When MeCHO adsorbed on Mo(110), with half a layer of O in threefold hollows (2×1) (intact molecule, surface coverage 0.89 nm^-2) is calculated with rev-vdW-DF2 (remark: not checked against measurements), the adsorption energy (negative if bound) is -1.34 eV.
When HF on AlN(0001) with 75% of top Al sites capped by NH$_2$ and 25% by NH$_3$ (coverage 1.00 per nm², reacted: split into F (on Al) and H (on N), 1 F-H bond opened) is calculated with ωB97M-V//r2SCAN+rVV10 (remark: not checked against measurements; the slab has an unscreened polarization field; other products may be lower), the reactive adsorption energy from the gas (negative if exothermic) is -1.59 eV.
When ZnEt2 adsorbed on a free monolayer of h-BN (intact molecule, surface coverage 0.74 nm^-2) is calculated with rev-vdW-DF2//r2SCAN+rVV10 (remark: not checked against measurements), the adsorption energy (negative if bound) is -0.44 eV.
We ran r2SCAN+rVV10 on an N atom (bonded to 2 H and C, and to Si of the surface) of intact adsorbed MeNH2 on uncovered (111) face of CoSi$_2$ with a terminal silicon–cobalt–silicon trilayer (0.91 nm⁻² coverage) and found that its bond length N-H is 1.02 Å, its bond length N-C is 1.49 Å, its bond length N-Si (to the surface) is 1.94 Å and its height above the adsorbate-free surface's top heavy atom is 1.8 Å.
We ran r2SCAN+rVV10 with PBEsol's Born charges and ε∞ on the 4-formula-unit SrTiO$_3$ perovskite supercell with 1 Ta substituted for Ti and 1 N for O (stress-free P4 cell, most stable ordering found, pseudocubic frame with a ≤ b ≤ c, single-domain state at 0 K, strain held fixed) (remark: this method missed its lab check; the cell is polar, so this may be a frozen ferroelectric's response; omits the quantum motion that keeps real SrTiO3 non-polar) and found that its permittivity between fields of ±1 MV/cm (along b) is 133, its polarization induced by 1 MV/cm (along b) is 11.72 μC/cm² and its energy density stored at 1 MV/cm (along b) is 5.18 J/cm³.
We ran DD-PBE0 on HSE06 geometries on an interstitial titanium atom in 4H-SiC [P6$_3$mc, hexagonal] (4H polytype, charge +2, spin 1, about C3v symmetry, nucleus: Ti with 6 C at 2.09 to 2.34 Å and 6 Si at 2.22 to 2.53 Å, part of the defect and with the most spin) (remark: transition-metal guests' couplings missed their lab check; much of the isotropic part may be the PAW potential's error; the orbital term is left out, and may be large) and found that its isotropic ⁴⁷Ti hyperfine coupling a is 18.5 MHz.
We ran DFT (r2SCAN) on (Zn, Hf) co-doped layered hexagonal AlN with 12.5% Zn and 12.5% Hf on the cation sites, layers held flat (stress-free, Al$_{36}$Zn$_6$Hf$_6$N$_{48}$ SQS supercell, one configuration) (remark: not checked against measurements) and found that its lattice constant a is 3.366 Å and its lattice constant c is 4.303 Å.
When the gas-phase reaction Be(OMe)2 → BeH(OMe) + HCHO is calculated with transition-state theory on ωB97M(2)//PBE0-D3(BJ) (remark: not checked against measurements), the log10 of the high-pressure rate constant in s⁻¹ (200 °C) is -12.3, the log10 of the high-pressure rate constant in s⁻¹ (300 °C) is -7.9 and the log10 of the high-pressure rate constant in s⁻¹ (400 °C) is -4.8.
When P42/nmc tetragonal ZrO$_2$ containing 6.25% cerium on the metal sites (epitaxially strained to the (001) plane of the polar phase at +2% biaxial strain, in its own lowest-energy orientation, single Zr$_{30}$Ce$_2$O$_{64}$ SQS) is calculated with DFT (LDA) (remark: not checked against measurements; the tetragonal cell is distorted, and is tetragonal only on average), the shortest edge of the pseudocubic cell is 5.107 Å, the middle edge of the pseudocubic cell is 5.144 Å and the longest edge of the pseudocubic cell is 5.334 Å.
When the reaction Si-F + NH3 → Si-NH2 + HF of one molecule with one Si-F bond in amorphous fluorinated silicon oxide (SiOF) with 7 at.% fluorine (simulation cell Si$_{36}$F$_8$O$_{68}$) (lowest identified by screening such bonds) is calculated with r2SCAN+rVV10 (remark: barely checked against measurements; the glass is a bond-switching model; probably about 0.2 eV too low, to judge by coupled cluster on molecules), the transition-state energy (relative to the free gas and the empty glass) is 0.45 eV.
We ran HSE06 on r2SCAN geometries on an In atom (bonded to 5 O; to 6 O without the defect; 3.94 Å from the defect) at an O vacancy holding one H (charge -1; as H on metal; the missing O was bonded to 1 Ga and 2 Zn; nearest metals Zn at 1.6 Å, Ga at 1.7 Å, Zn at 2.1 Å, Zn at 2.8 Å and Zn at 3.7 Å) in a-InGaZnO$_4$ (low density, 5.24 g/cc) (remark: such values missed their lab check, which had only other elements; a learned potential made the glass; it may ionize in a larger cell; metals trap two of the electrons, and in HSE06 such forms are almost never as stable as charge +1; the sign means little, as η is near 1) and found that its quadrupole coupling C_Q of ¹¹⁵In is 338 MHz.
When CH$_3$F(ads) on Si-terminated TiSi$_2$(111), C54 phase is calculated with r2SCAN+rVV10//rev-vdW-DF2 (remark: the same calculation in rev-vdW-DF2 missed its lab check on binding energies), the harmonic free energy of adsorption at 10 Pa (200 °C) is 0.76 eV, the harmonic free energy of adsorption at 10 Pa (300 °C) is 0.94 eV and the harmonic free energy of adsorption at 10 Pa (400 °C) is 1.12 eV.